Computed values

Within r2SCAN+D3(BJ), Se_Br in α-beryllium bromide (x_Se = 12.5%) is found to have a total spin magnetic moment of the cell of 1 μB and a largest single-site spin moment (m_max) of 0.511 μB.
Within HSE06, Fe_Pt in RhPtSi (F-43m, No. 216) (1/8 substitution) is found to have an electronic DOS in a window of about ±0.4 eV centered on the Fermi energy of 0.258 states/eV per atom, a spin polarization ratio near the Fermi energy of -15.30 %, a total spin magnetic moment of the cell of 3.717 μB and a largest single-site spin moment (m_max) of 3.249 μB.
Within r²SCAN, Cr2InCl6 (P-31m, No. 162) is found to have an electronic DOS in a window of about ±0.2 eV centered on the Fermi energy of 0.779 states/eV per atom, a spin polarization ratio near the Fermi energy of 100 % and a largest single-site spin moment (m_max) of 3.282 μB.
ZnGaNO(010) (Pmc2_1, No. 26) (11.2 Å thin film) was studied in PBEsol, where its specific surface energy equals 1.44 J m⁻².
Within r2SCAN+rVV10, CaCo2SiP (I4mm, No. 107) is found to have a formation energy per atom of -0.74 eV/atom.
Within r²SCAN, neutral V_Sc in ScAgSe2 (P-42_1m, No. 113) (calculated in a cell of 32 atoms) is found to have a calculated widest gap in the density of states around E_F of 1.023 eV and a calculated electronic gap between occupied and empty levels of 0.000 eV.
Neutral S_W in ordered TaW0.5Mo0.5S4 (P3m1, No. 156) (48-atom supercell, elemental reference states) was studied in HSE06+D3(BJ) (remark: doubtful: it includes the strain energy of another functional's geometry), where its ΔE_f equals 6.54 eV.
Within rev-vdW-DF2, BaMgAuZn(11-20) (R3m, No. 160) (4.7 Å thin film) (remark: doubtful: it includes the strain energy of another functional's geometry) is found to have a specific surface energy of 0.67 J m⁻².
Within WC, BiAs3 (R-3m, No. 166) is found to have an electronic DOS in a window of about ±0.2 eV centered on the Fermi energy of 0.161 states/eV per atom.
In_Mg (20-fold site) in MgNi3 (C2/m, No. 12) (1/9 substitution) was studied in r²SCAN, where its length of lattice vector a equals 8.187 Å, its length of lattice vector b equals 4.727 Å, its length of lattice vector c equals 8.288 Å, its average of the 20 shortest interatomic distances from the doping site equals 3.001 Å and its lattice volume change on a per-atom basis equals 0.269 %.
Ba3Ti2O6 (I4/mmm) was studied in r²SCAN, where its length of lattice vector a equals 3.987 Å, its length of lattice vector c equals 21.72 Å, its D_calc equals 5.807 g cm⁻³, its average distance from each atom to its closest neighbor equals 2.192 Å and its smallest interatomic separation equals 1.926 Å.
Within r2SCAN+SOC, Zr4Ag3(100) (I4/mmm, No. 139) (5.0 Å thin film) is found to have an electronic DOS in a window of about ±0.2 eV centered on the Fermi energy of 1.208 states/eV per atom.